Computed values

Compound & Space group & System & Method & Result \\
\hline
Mo$_{3}$NbTiTa & P2/c & (2+2) SL & r²SCAN & density of states N(E) averaged over approximately E$_{F}$ ± 0.4 eV 0.946 states/eV per atom \\
SrGeO$_{3}$ (strontium germanate) & Pm$\bar{3}$m & - & BEEF-vdW & density of states N(E) averaged over approximately E$_{F}$ ± 0.4 eV 0.185 states/eV per atom \\
Mg2PtCu3 & R-3m & - & vdW-DF2 & density of states N(E) averaged over approximately E$_{F}$ ± 0.4 eV 0.284 states/eV per atom \\
AuCuNi$_{4}$ & P$\bar{3}$m1 & (1+1) SL & OFR2 & density of states N(E) averaged over approximately E$_{F}$ ± 0.4 eV 1.160 states/eV per atom; electron spin polarization in an energy window around E$_{F}$ -62.21 %; max. atomic spin moment m$_{s}$ 0.613 μ_B \\
Au2InSn & P-3m1 & 2 + 2 superlattice & r²SCAN & density of states N(E) averaged over approximately E$_{F}$ ± 0.4 eV 0.327 states/eV per atom \\
CrB-type YGe & Cmcm & - & HISS & density of states N(E) averaged over approximately E$_{F}$ ± 0.4 eV 0.388 states/eV per atom \\
TiN (titanium nitride) & - & - & LAK & density of states N(E) averaged over approximately E$_{F}$ ± 0.4 eV 0.430 states/eV per atom \\
InSnCu2 & P-3m1 & 4 + 4 superlattice & r²SCAN & density of states N(E) averaged over approximately E$_{F}$ ± 0.4 eV 0.341 states/eV per atom \\
SnAl$_{4}$Ca$_{2}$Ge & Cmmm & - & vdW-DF2 & density of states N(E) averaged over approximately E$_{F}$ ± 0.4 eV 0.474 states/eV per atom \\
Cu$_{2}$PtLa & R3m & - & OFR2 & density of states N(E) averaged over approximately E$_{F}$ ± 0.4 eV 0.448 states/eV per atom \\
PtGe$_{2}$ (platinum digermanide) & Pnnm & - & HSE & density of states N(E) averaged over approximately E$_{F}$ ± 0.4 eV 0.281 states/eV per atom \\
VHfTe$_{4}$ & P$\bar{3}$m1 & (1+1) SL & r²SCAN+D3(BJ) & density of states N(E) averaged over approximately E$_{F}$ ± 0.4 eV 0.507 states/eV per atom; electron spin polarization in an energy window around E$_{F}$ 55.09 %; single-crystal elastic constant C11 53.68 GPa; single-crystal elastic constant C12 48.13 GPa; single-crystal elastic constant C13 14.42 GPa; single-crystal elastic constant C33 32.99 GPa \\